DFT results

When the recoil ejection of SiF from the surface of Si(111) with singly terminated top-layer atoms (7.8 per nm² carrying F instead of Cl, any others keeping Cl) (kick along the outward normal to the group SiF as a whole, which has 3 Si-Si bonds to the surface and whose Si lies 1.61 Å below the highest atom, 1.15 nm² cell at 0 K, one trajectory after a recoil of 7.584 eV) is calculated with r2SCAN molecular dynamics, the force pulling the SiF back (at 9.47 fs) is 3.39 eV/Å, the force pulling the SiF back (at 20.12 fs) is 4.57 eV/Å, the force pulling the SiF back (at 33.9 fs) is 2.23 eV/Å, the force pulling the SiF back (at 50.61 fs) is 0.81 eV/Å, the force pulling the SiF back (at 69.39 fs) is 0.91 eV/Å and the force pulling the SiF back (at 92.28 fs) is 0.49 eV/Å.